Relaxed structures from a DFT study of Au on Al's site in Al2O3 (R-3c)

They can include metastable forms and reference structures, such as a clean host or a free molecule. Learned potentials proposed many of the starting structures, and made any amorphous part.

A periodic cell (Al75AuO114, charge -2), relaxed in HSE06:
190
Lattice="4.7596 10.9917 -4.3321 7.1393 -9.6178 -4.3321 -11.8989 -1.374 -4.3321" pbc="T T T"
Al -0.002 0 -11.068
Al -2.38 -4.122 -10.91
Al 0.005 -2.745 -10.617
Al -2.38 1.362 -10.584
Al 2.382 1.356 -10.591
O -3.191 -5.466 -9.899
O -0.81 -4.152 -9.899
O -3.138 -2.747 -9.899
O 1.663 -2.851 -9.757
O -0.716 -1.233 -9.773
O 6.213 -0.007 -9.757
O -0.724 1.279 -9.758
O 4.028 -1.263 -9.743
O -3.309 0.007 -9.75
O 1.463 0.005 -9.745
O 4.035 1.253 -9.744
O 1.651 2.845 -9.748
O -3.12 2.852 -9.745
O -0.943 4.114 -9.738
O -3.135 5.379 -9.725
Al -4.705 -5.473 -8.942
Al -0.048 -5.46 -8.942
Al -2.387 -1.433 -8.942
Al 2.378 -1.371 -8.902
Al 7.148 -1.38 -8.909
Al 4.767 2.73 -8.888
Al -4.773 2.752 -8.899
Al -0.002 2.751 -8.901
Al -2.399 6.872 -8.888
Al -4.767 -8.237 -8.429
Al 2.377 -4.132 -8.429
Al -4.75 0.003 -8.429
Al -0.027 0 -8.412
Al 4.764 -0.005 -8.426
Al 9.517 -0.02 -8.416
Al -2.386 4.134 -8.423
Al 2.391 4.119 -8.425
Al -4.766 8.242 -8.426
Au -2.38 -4.122 -7.741
O -3.843 -9.621 -7.585
O -6.419 -8.376 -7.579
O -1.649 -8.413 -7.572
O -4.044 -6.765 -7.583
O 0.86 -6.824 -7.582
O -1.232 -5.851 -7.56
O -6.339 -5.577 -7.582
O 3.324 -5.493 -7.579
O -4.451 -4.251 -7.56
O 0.741 -4.241 -7.583
O 5.497 -4.234 -7.585
O -6.462 -2.609 -7.573
O 3.114 -2.639 -7.585
O 7.86 -2.622 -7.611
O -1.456 -2.263 -7.56
O -3.837 -1.359 -7.583
O 5.67 -1.372 -7.589
O 10.458 -1.374 -7.611
O 0.971 -1.343 -7.573
O -6.411 -0.105 -7.585
O 3.125 -0.102 -7.577
O 7.836 -0.08 -7.641
O -1.66 0.035 -7.582
O -4.044 1.503 -7.579
O 0.729 1.494 -7.581
O 5.485 1.484 -7.578
O 10.243 1.479 -7.585
O 3.3 2.738 -7.569
O 8.061 2.747 -7.579
O -6.221 2.755 -7.585
O -1.455 2.784 -7.573
O -4.031 4.011 -7.579
O 0.734 4.013 -7.585
O 5.491 4.001 -7.571
O -6.367 5.619 -7.641
O -1.66 5.61 -7.571
O 3.109 5.61 -7.591
O -3.837 6.874 -7.578
O 0.924 6.868 -7.591
O -6.403 8.142 -7.589
O -1.658 8.139 -7.569
O -4.031 9.71 -7.577
Al -7.183 -6.906 -6.737
Al -2.394 -6.918 -6.737
Al 2.433 -6.889 -6.737
Al -4.795 -2.712 -6.737
Al 0.049 -2.736 -6.737
Al 4.76 -2.75 -6.736
Al -7.138 1.375 -6.736
Al -2.39 1.43 -6.737
Al 2.378 1.374 -6.738
Al 7.141 1.369 -6.741
Al -4.764 5.497 -6.741
Al -0.001 5.499 -6.74
Al 4.757 5.493 -6.74
Al -2.378 9.619 -6.738
Al 2.384 -9.628 -6.255
Al 0.042 -5.568 -6.27
Al -4.843 -5.496 -6.27
Al 4.77 -5.49 -6.251
Al -7.157 -1.367 -6.259
Al 2.394 -1.363 -6.259
Al 7.134 -1.372 -6.285
Al -2.338 -1.301 -6.27
Al -9.519 2.742 -6.285
Al 4.757 2.745 -6.252
Al -4.77 2.754 -6.251
Al 0.007 2.757 -6.255
Al -2.381 6.873 -6.252
Al 2.38 6.87 -6.276
Al 7.128 6.871 -6.255
O 4.038 -9.733 -5.423
O 1.668 -8.153 -5.393
O 6.41 -8.137 -5.414
O -0.908 -6.903 -5.356
O 3.849 -6.876 -5.413
O -3.131 -5.626 -5.421
O 1.669 -5.622 -5.406
O 6.407 -5.617 -5.417
O -5.524 -4.006 -5.356
O -0.702 -4.021 -5.421
O 4.014 -4.014 -5.426
O 6.185 -2.751 -5.441
O -8.072 -2.747 -5.412
O -3.307 -2.72 -5.421
O 1.47 -2.741 -5.415
O -10.247 -1.484 -5.411
O -5.501 -1.479 -5.415
O -0.707 -1.457 -5.356
O 4.024 -1.484 -5.413
O -7.866 0.105 -5.413
O -3.105 0.134 -5.406
O 1.657 0.12 -5.412
O 6.397 0.118 -5.425
O -10.44 1.359 -5.425
O -5.67 1.361 -5.426
O -0.913 1.399 -5.393
O 3.839 1.372 -5.411
O -7.85 2.61 -5.441
O -3.109 2.65 -5.413
O 1.659 2.636 -5.425
O 6.407 2.639 -5.414
O -5.479 4.235 -5.417
O -0.73 4.241 -5.423
O 4.029 4.231 -5.426
O -3.298 5.498 -5.414
O 1.455 5.497 -5.436
O 6.211 5.491 -5.423
O -0.731 6.761 -5.426
O 4.031 6.756 -5.436
O 1.653 8.356 -5.436
O 6.407 8.363 -5.425
O 3.841 9.618 -5.426
Al 4.763 -8.257 -4.567
Al -2.38 -4.122 -4.616
Al 2.377 -4.125 -4.569
Al -9.516 0 -4.57
Al -4.756 0 -4.569
Al 0.011 0.016 -4.556
Al 4.757 -0.003 -4.57
Al -2.37 4.131 -4.567
Al 2.38 4.133 -4.577
Al 4.75 8.239 -4.577
Al 2.373 -6.881 -4.091
Al -4.768 -2.757 -4.093
Al 4.772 -2.771 -4.08
Al -0.004 -2.736 -4.093
Al -7.126 1.397 -4.08
Al -2.367 1.374 -4.091
Al 2.382 1.38 -4.094
Al 0.019 5.504 -4.084
Al 4.743 5.508 -4.084
O 0.917 -4.118 -3.253
O -1.653 -2.86 -3.259
O -4.032 -1.269 -3.253
O 3.113 2.848 -3.257
O 0.91 4.078 -3.309
O 3.1 5.37 -3.279
O 3.075 -5.4 -3.241
O 3.101 -2.864 -3.249
O 0.738 -1.259 -3.237
O -6.21 -0.004 -3.249
O -1.451 0.006 -3.239
O 3.285 0.009 -3.245
O -4.001 1.242 -3.241
O 0.732 1.26 -3.246
O -1.65 2.859 -3.247
Al -2.376 -1.375 -2.408
Al 2.38 -1.376 -2.406
Al 0.003 2.751 -2.409
Al 0.003 -0.001 -1.919

A periodic cell (Al75AuO114, net moment 2 μB), relaxed in HSE06:
190
Lattice="4.7596 10.9917 -4.3321 7.1393 -9.6178 -4.3321 -11.8989 -1.374 -4.3321" pbc="T T T"
Al -0.002 0.001 -11.087
Al 0.001 -2.75 -10.596
Al -2.378 1.376 -10.596
Al 2.381 1.372 -10.591
O -3.115 -5.389 -9.752
O -0.919 -4.14 -9.774
O -3.104 -2.869 -9.774
O -0.723 -1.254 -9.774
O -3.312 0.001 -9.774
O 1.465 -0.003 -9.752
O 6.219 0.003 -9.752
O -0.714 1.274 -9.774
O 1.649 -2.859 -9.75
O 4.033 -1.259 -9.747
O 4.031 1.262 -9.747
O 1.653 2.85 -9.745
O -3.108 2.857 -9.75
O -0.926 4.119 -9.749
O -3.118 5.375 -9.746
Al -4.767 -5.5 -8.904
Al 0.003 -5.495 -8.908
Al -2.38 -1.374 -8.947
Al 2.387 -1.378 -8.904
Al 7.138 -1.375 -8.909
Al -0.002 2.75 -8.908
Al 4.759 2.747 -8.903
Al -4.759 2.756 -8.904
Al -2.402 6.862 -8.904
Al -2.386 -4.153 -8.452
Al -4.784 0.021 -8.452
Al 0.031 0.01 -8.452
Al -4.759 -8.245 -8.423
Al 2.387 -4.123 -8.427
Al 4.761 0.001 -8.423
Al 9.519 0 -8.434
Al -2.382 4.128 -8.427
Al 2.376 4.104 -8.422
Al -4.762 8.249 -8.421
O -1.555 -2.694 -7.698
O -3.935 -1.428 -7.698
O -1.649 0 -7.698
O -3.834 -9.619 -7.587
O -6.412 -8.356 -7.586
O -1.655 -8.356 -7.579
O -4.033 -6.763 -7.58
O 0.724 -6.756 -7.577
O -6.219 -5.503 -7.588
O -1.46 -5.504 -7.584
O 3.305 -5.489 -7.574
O -4.033 -4.245 -7.587
O 0.744 -4.248 -7.584
O 5.493 -4.232 -7.581
O -6.43 -2.642 -7.584
O 3.116 -2.635 -7.588
O 7.868 -2.636 -7.588
O 0.934 -1.37 -7.587
O 5.683 -1.375 -7.586
O 10.443 -1.374 -7.593
O -6.417 -0.105 -7.584
O 3.115 -0.111 -7.58
O 7.868 -0.113 -7.593
O -4.039 1.493 -7.587
O 0.738 1.488 -7.584
O 5.488 1.489 -7.587
O 10.247 1.487 -7.593
O 3.305 2.744 -7.579
O 8.062 2.748 -7.588
O -6.22 2.753 -7.58
O -1.452 2.768 -7.584
O -4.035 4.016 -7.588
O 0.73 4.005 -7.577
O 5.486 4.01 -7.577
O -6.41 5.609 -7.586
O -1.659 5.607 -7.574
O 3.109 5.596 -7.579
O -3.841 6.873 -7.581
O -6.41 8.132 -7.588
O -1.66 8.132 -7.576
O -4.029 9.731 -7.577
O 0.914 6.847 -7.543
Al 9.521 -2.747 -6.755
Al 7.14 1.372 -6.755
Al -7.14 -6.873 -6.741
Al -2.384 -6.874 -6.735
Al 2.373 -6.857 -6.728
Al -4.8 -2.781 -6.74
Al 0.049 -2.766 -6.74
Al 4.763 -2.748 -6.741
Al -7.141 1.38 -6.735
Al -2.388 1.426 -6.74
Al 2.386 1.372 -6.735
Al -4.761 5.498 -6.741
Al -0.008 5.484 -6.728
Al 4.759 5.492 -6.733
Al -2.383 9.62 -6.733
Al -4.764 -5.504 -6.253
Al -0.004 -5.5 -6.259
Al 4.762 -5.497 -6.256
Al -7.141 -1.368 -6.259
Al 2.389 -1.373 -6.253
Al 7.137 -1.373 -6.264
Al -9.522 2.748 -6.259
Al 0.006 2.746 -6.259
Al -4.764 2.756 -6.253
Al 4.761 2.75 -6.259
Al -2.38 6.872 -6.256
Al 7.137 6.868 -6.256
Al 2.382 -9.607 -6.248
Au -2.38 -1.374 -6.202
Al 2.37 6.866 -6.248
O 4.034 -9.73 -5.422
O 1.646 -8.131 -5.404
O 6.412 -8.135 -5.42
O -0.923 -6.873 -5.413
O 3.838 -6.864 -5.41
O -3.112 -5.637 -5.407
O 1.648 -5.613 -5.411
O 6.412 -5.611 -5.415
O -5.543 -4.039 -5.422
O -0.728 -4.006 -5.422
O 4.043 -4.014 -5.414
O -3.424 -2.938 -5.36
O 1.51 -2.78 -5.422
O -8.065 -2.743 -5.411
O 6.219 -2.747 -5.417
O -10.244 -1.482 -5.404
O -5.485 -1.488 -5.422
O -0.503 -1.496 -5.36
O 4.035 -1.488 -5.417
O -7.87 0.114 -5.413
O 1.678 0.124 -5.407
O 6.393 0.118 -5.442
O -3.212 0.312 -5.36
O -10.441 1.374 -5.415
O -5.705 1.391 -5.407
O -0.926 1.372 -5.422
O 3.846 1.38 -5.413
O -7.877 2.64 -5.413
O 1.654 2.637 -5.413
O 6.41 2.645 -5.42
O -3.106 2.698 -5.422
O -5.488 4.239 -5.417
O -0.722 4.234 -5.411
O 4.031 4.234 -5.415
O -3.305 5.509 -5.414
O 1.459 5.49 -5.404
O 6.213 5.496 -5.415
O -0.733 6.756 -5.41
O 4.028 6.758 -5.42
O 1.65 8.359 -5.422
O 6.415 8.353 -5.41
O 3.836 9.615 -5.422
Al 4.76 -8.242 -4.577
Al 2.398 -4.137 -4.572
Al -9.519 0.002 -4.571
Al 4.759 -0.003 -4.576
Al -2.375 4.145 -4.572
Al 2.381 4.121 -4.571
Al 4.761 8.243 -4.577
Al -2.367 -4.172 -4.546
Al -4.81 0.014 -4.546
Al 0.037 0.037 -4.546
Al 2.377 -6.874 -4.089
Al -4.778 -2.777 -4.068
Al 4.756 -2.753 -4.094
Al 0.034 -2.75 -4.068
Al -7.153 1.386 -4.09
Al -2.395 1.405 -4.068
Al 2.398 1.38 -4.09
Al 0.006 5.495 -4.089
Al 4.758 5.496 -4.091
O -1.651 -2.862 -3.265
O -4.032 -1.261 -3.265
O -1.455 0.001 -3.265
O 3.106 5.382 -3.254
O 3.108 -5.388 -3.249
O 0.927 -4.129 -3.243
O 3.113 -2.866 -3.242
O 0.753 -1.258 -3.211
O -6.227 0.005 -3.247
O 3.306 0.004 -3.245
O -4.046 1.281 -3.211
O 0.739 1.268 -3.247
O -1.647 2.868 -3.243
O 3.11 2.864 -3.247
O 0.923 4.12 -3.245
Al -2.38 -1.374 -2.42
Al 2.394 -1.375 -2.396
Al 0.004 2.75 -2.401
Al 0.009 -0.007 -1.916

A periodic cell (Al75AuO114, charge +1, net moment 1 μB), relaxed in HSE06:
190
Lattice="4.7596 10.9917 -4.3321 7.1393 -9.6178 -4.3321 -11.8989 -1.374 -4.3321" pbc="T T T"
Al 0.005 0.004 -11.103
Al 0.013 -2.755 -10.605
Al -2.372 1.391 -10.609
Al 2.387 1.374 -10.594
O -0.709 -1.259 -9.779
O -3.317 0.012 -9.778
O 1.471 -0.006 -9.756
O -0.706 1.277 -9.786
O -3.108 2.859 -9.751
O -0.928 4.118 -9.753
O -3.115 -5.38 -9.748
O -0.926 -4.112 -9.736
O -3.103 -2.851 -9.747
O 1.654 -2.862 -9.749
O 4.035 -1.264 -9.744
O 6.219 -0.001 -9.748
O 4.034 1.26 -9.746
O 1.656 2.85 -9.748
O -3.119 5.377 -9.748
Al -2.36 -1.337 -9.029
Al -4.774 -5.502 -8.907
Al 0.002 -5.496 -8.904
Al 2.393 -1.383 -8.908
Al 7.137 -1.376 -8.905
Al 4.761 2.746 -8.904
Al -4.758 2.763 -8.909
Al 0.003 2.756 -8.915
Al -2.407 6.861 -8.9
Al -4.791 0.041 -8.451
Al 0.057 0.022 -8.468
Al -4.759 -8.243 -8.425
Al -2.402 -4.158 -8.447
Al 2.392 -4.128 -8.432
Al 4.761 0.001 -8.422
Al 9.518 -0.001 -8.434
Al -2.38 4.134 -8.433
Al 2.38 4.101 -8.421
Al -4.76 8.247 -8.426
O -1.645 0.032 -7.757
O -3.831 -9.618 -7.593
O -6.414 -8.352 -7.592
O -1.653 -8.354 -7.58
O -4.032 -6.759 -7.582
O 0.724 -6.757 -7.579
O -6.22 -5.499 -7.589
O -1.461 -5.492 -7.577
O 3.306 -5.499 -7.584
O -4.036 -4.237 -7.583
O 0.744 -4.245 -7.583
O 5.49 -4.234 -7.581
O -6.425 -2.642 -7.581
O -1.583 -2.646 -7.615
O 3.108 -2.636 -7.582
O 7.869 -2.633 -7.578
O -3.88 -1.406 -7.607
O 0.923 -1.369 -7.584
O 5.683 -1.371 -7.577
O 10.442 -1.373 -7.586
O -6.41 -0.109 -7.578
O 3.111 -0.112 -7.579
O 7.869 -0.112 -7.583
O -4.032 1.486 -7.584
O 0.741 1.492 -7.587
O 5.491 1.485 -7.58
O 10.246 1.486 -7.593
O -6.216 2.748 -7.579
O 3.308 2.743 -7.578
O -1.445 2.778 -7.591
O 8.063 2.752 -7.593
O -4.031 4.007 -7.584
O 0.734 4.006 -7.577
O 5.488 4.008 -7.58
O -6.412 5.606 -7.581
O -1.658 5.606 -7.574
O 3.11 5.597 -7.578
O -3.843 6.869 -7.582
O -6.409 8.131 -7.594
O -1.662 8.128 -7.572
O -4.03 9.73 -7.581
O 0.914 6.845 -7.542
Al 9.521 -2.746 -6.754
Al 7.141 1.38 -6.761
Al -2.374 1.45 -6.763
Al -7.144 -6.868 -6.746
Al -2.383 -6.875 -6.735
Al 2.377 -6.866 -6.738
Al -4.828 -2.812 -6.705
Al 0.089 -2.778 -6.729
Al 4.762 -2.749 -6.741
Al -7.142 1.378 -6.734
Al 2.388 1.376 -6.736
Al -4.758 5.494 -6.743
Al -0.009 5.481 -6.725
Al 4.759 5.488 -6.732
Al -2.386 9.615 -6.732
Al -4.763 -5.516 -6.253
Al -0.004 -5.506 -6.253
Al 4.759 -5.495 -6.258
Al -7.149 -1.369 -6.254
Au -2.371 -1.37 -6.29
Al 2.398 -1.36 -6.256
Al 7.133 -1.374 -6.261
Al -9.52 2.749 -6.256
Al -4.771 2.751 -6.255
Al 0.016 2.751 -6.263
Al 4.76 2.751 -6.258
Al -2.378 6.867 -6.254
Al 7.136 6.869 -6.257
Al 2.379 -9.615 -6.246
Al 2.368 6.863 -6.24
O 4.032 -9.731 -5.424
O 1.649 -8.131 -5.414
O 6.41 -8.133 -5.422
O -0.922 -6.872 -5.412
O 3.835 -6.868 -5.422
O -3.112 -5.637 -5.408
O 1.648 -5.606 -5.415
O 6.409 -5.61 -5.418
O -5.541 -4.048 -5.416
O -0.729 -3.996 -5.42
O 4.032 -4.01 -5.418
O -3.424 -2.939 -5.363
O -8.068 -2.746 -5.413
O 1.473 -2.748 -5.413
O 6.217 -2.746 -5.416
O -10.247 -1.484 -5.416
O -5.489 -1.5 -5.417
O -0.621 -1.47 -5.388
O 4.036 -1.485 -5.415
O -7.869 0.115 -5.413
O 1.664 0.12 -5.411
O 6.42 0.115 -5.402
O -3.162 0.198 -5.393
O -10.442 1.376 -5.416
O -5.69 1.375 -5.409
O -0.93 1.366 -5.436
O 3.846 1.376 -5.412
O -7.872 2.641 -5.411
O -3.108 2.647 -5.42
O 1.657 2.635 -5.412
O 6.411 2.646 -5.418
O -5.49 4.234 -5.417
O -0.725 4.228 -5.412
O 4.031 4.234 -5.412
O -3.303 5.495 -5.415
O 1.458 5.489 -5.399
O 6.213 5.498 -5.414
O -0.733 6.753 -5.405
O 4.027 6.758 -5.418
O 1.649 8.358 -5.416
O 6.409 8.354 -5.419
O 3.834 9.615 -5.424
Al 4.757 -8.241 -4.584
Al 2.389 -4.13 -4.57
Al -9.521 0.001 -4.575
Al 4.76 -0.002 -4.57
Al -2.374 4.131 -4.573
Al 2.381 4.121 -4.568
Al 4.76 8.243 -4.581
Al -2.373 -4.18 -4.54
Al -4.814 -0.008 -4.54
Al 0.034 0.05 -4.541
Al 2.377 -6.869 -4.094
Al -4.78 -2.783 -4.05
Al 0.01 -2.765 -4.054
Al 4.752 -2.753 -4.097
Al -7.151 1.382 -4.088
Al -2.378 1.398 -4.068
Al 2.398 1.382 -4.089
Al 0.004 5.496 -4.084
Al 4.759 5.494 -4.089
O 3.106 -5.385 -3.252
O -1.66 -2.861 -3.264
O 3.105 -2.863 -3.25
O -4.033 -1.269 -3.264
O -1.458 0.001 -3.266
O 0.922 -4.13 -3.246
O 0.733 -1.259 -3.242
O -6.225 0 -3.245
O 3.305 0.003 -3.246
O -4.037 1.263 -3.245
O 0.735 1.269 -3.249
O -1.644 2.865 -3.25
O 3.112 2.864 -3.246
O 0.926 4.123 -3.243
O 3.112 5.386 -3.244
Al -2.383 -1.375 -2.413
Al 2.384 -1.375 -2.404
Al 0.005 2.754 -2.401
Al 0.002 -0.003 -1.914

A periodic cell (Al75AuO114, charge +2), relaxed in HSE06:
190
Lattice="4.7596 10.9917 -4.3321 7.1393 -9.6178 -4.3321 -11.8989 -1.374 -4.3321" pbc="T T T"
Al 0.006 0 -11.101
Al 0.017 -2.763 -10.608
Al -2.375 1.396 -10.608
Al 2.384 1.375 -10.592
O -3.12 -5.387 -9.753
O -3.117 -2.872 -9.763
O -0.714 -1.263 -9.763
O -3.308 0.014 -9.763
O 1.466 -0.009 -9.753
O -3.107 5.386 -9.751
O -0.933 -4.11 -9.729
O 1.653 -2.863 -9.749
O 4.036 -1.264 -9.746
O 6.219 0 -9.75
O -0.734 1.248 -9.729
O 4.031 1.26 -9.745
O -3.107 2.864 -9.749
O 1.649 2.854 -9.745
O -0.923 4.118 -9.75
Al -2.38 -1.374 -9.105
Al -4.781 -5.504 -8.911
Al 0.003 -5.499 -8.906
Al 2.398 -1.388 -8.911
Al 7.137 -1.376 -8.914
Al 4.761 2.746 -8.905
Al -4.756 2.771 -8.911
Al 0.001 2.753 -8.906
Al -2.394 6.868 -8.901
Al -2.41 -4.188 -8.461
Al 0.072 0.007 -8.461
Al -4.802 0.059 -8.461
Al -4.758 -8.243 -8.423
Al 2.393 -4.13 -8.435
Al 4.758 0.001 -8.423
Al 9.519 0 -8.435
Al -2.379 4.138 -8.435
Al 2.381 4.103 -8.419
Al -4.758 8.245 -8.425
O -3.84 -9.616 -7.58
O -6.408 -8.355 -7.58
O -1.657 -8.356 -7.579
O -4.031 -6.754 -7.58
O 0.725 -6.759 -7.579
O -6.216 -5.49 -7.582
O -1.46 -5.494 -7.578
O 3.306 -5.5 -7.585
O 0.745 -4.25 -7.586
O -4.031 -4.228 -7.582
O 5.488 -4.232 -7.584
O -6.433 -2.642 -7.586
O -1.59 -2.647 -7.622
O 3.103 -2.637 -7.582
O 7.864 -2.634 -7.589
O -3.878 -1.421 -7.622
O 0.918 -1.376 -7.582
O 5.681 -1.371 -7.58
O 10.44 -1.371 -7.581
O -6.408 -0.11 -7.578
O -1.672 -0.053 -7.622
O 3.105 -0.113 -7.58
O 7.87 -0.112 -7.581
O -4.026 1.484 -7.582
O 0.729 1.483 -7.578
O 5.488 1.483 -7.58
O 10.246 1.484 -7.581
O -6.214 2.747 -7.58
O 3.305 2.744 -7.579
O -1.451 2.771 -7.586
O 8.065 2.75 -7.589
O -4.027 4.007 -7.582
O 0.732 4.008 -7.579
O 5.489 4.007 -7.58
O -6.412 5.606 -7.58
O -1.649 5.614 -7.585
O 3.114 5.601 -7.579
O -3.838 6.869 -7.584
O 0.928 6.871 -7.585
O -6.411 8.128 -7.589
O -1.663 8.135 -7.577
O -4.035 9.731 -7.58
Al 9.515 -2.753 -6.769
Al 7.137 1.38 -6.769
Al -7.141 -6.865 -6.746
Al -2.381 -6.876 -6.735
Al 2.378 -6.867 -6.739
Al -4.853 -2.818 -6.728
Al 0.108 -2.794 -6.728
Al 4.757 -2.752 -6.746
Al -7.145 1.378 -6.735
Al 2.386 1.377 -6.735
Al -2.394 1.491 -6.728
Al -4.755 5.496 -6.746
Al -0.001 5.493 -6.739
Al 4.764 5.486 -6.73
Al -2.391 9.619 -6.73
Al -4.754 -5.522 -6.256
Al 0 -5.514 -6.255
Al 4.757 -5.495 -6.256
Al -7.156 -1.364 -6.255
Au -2.38 -1.374 -6.346
Al 2.4 -1.355 -6.256
Al 7.118 -1.381 -6.276
Al -9.521 2.744 -6.26
Al -4.786 2.756 -6.256
Al 0.016 2.758 -6.255
Al 4.757 2.752 -6.26
Al -2.379 6.867 -6.256
Al 7.142 6.872 -6.256
Al 2.378 -9.615 -6.241
Al 2.379 6.867 -6.24
O 4.033 -9.73 -5.423
O 1.65 -8.131 -5.416
O 6.409 -8.133 -5.418
O -0.925 -6.872 -5.412
O 3.835 -6.87 -5.421
O -3.104 -5.614 -5.411
O 1.649 -5.606 -5.416
O 6.406 -5.611 -5.414
O -5.484 -4.02 -5.408
O -0.721 -3.992 -5.425
O 4.029 -4.009 -5.419
O -3.32 -2.822 -5.417
O -8.059 -2.746 -5.416
O 1.464 -2.739 -5.408
O 6.213 -2.748 -5.417
O -10.247 -1.485 -5.416
O -5.477 -1.501 -5.425
O -0.656 -1.464 -5.417
O 4.035 -1.484 -5.418
O -7.869 0.116 -5.412
O 1.655 0.119 -5.412
O 6.426 0.115 -5.397
O -3.164 0.165 -5.416
O -10.444 1.375 -5.413
O -5.69 1.374 -5.411
O -0.941 1.373 -5.425
O 3.843 1.376 -5.413
O -7.872 2.641 -5.413
O -3.12 2.638 -5.408
O 1.655 2.635 -5.412
O 6.414 2.648 -5.42
O -5.492 4.236 -5.418
O -0.729 4.231 -5.416
O 4.033 4.236 -5.413
O -3.302 5.494 -5.419
O 1.457 5.495 -5.416
O 6.216 5.502 -5.414
O -0.727 6.757 -5.421
O 4.03 6.761 -5.418
O 1.651 8.359 -5.423
O 6.411 8.358 -5.421
O 3.835 9.617 -5.423
Al 4.758 -8.24 -4.582
Al 2.389 -4.133 -4.569
Al -9.522 0 -4.573
Al 4.755 -0.001 -4.574
Al -2.374 4.136 -4.569
Al 2.381 4.124 -4.573
Al 4.763 8.244 -4.582
Al -2.346 -4.176 -4.536
Al -4.824 -0.002 -4.536
Al 0.03 0.057 -4.536
Al 2.378 -6.869 -4.093
Al 4.745 -2.755 -4.103
Al -7.156 1.383 -4.087
Al 2.395 1.385 -4.087
Al 0 5.494 -4.093
Al 4.759 5.495 -4.091
Al -4.79 -2.754 -4.045
Al 0.02 -2.771 -4.045
Al -2.37 1.404 -4.045
O 3.11 -5.384 -3.252
O -1.65 -2.856 -3.268
O 3.102 -2.861 -3.253
O -4.029 -1.264 -3.268
O 0.725 -1.257 -3.253
O -1.461 0 -3.268
O -4.033 1.257 -3.253
O 0.926 -4.133 -3.245
O -6.226 -0.001 -3.247
O 3.303 0.005 -3.247
O 0.732 1.271 -3.247
O -1.643 2.869 -3.245
O 3.111 2.865 -3.247
O 0.925 4.125 -3.248
O 3.111 5.386 -3.248
Al -2.38 -1.374 -2.408
Al 2.383 -1.373 -2.406
Al 0.007 2.758 -2.398
Al 0.003 0.001 -1.908
